HfTiO4 (space group C2/m), C2/m order with 75% unlike pairs by PBEsol (remark: doubtful: it includes the strain energy of another functional's geometry) → relative energy vs. the C2/m ordering with 25% heteroatomic pairs -18.16 meV per atom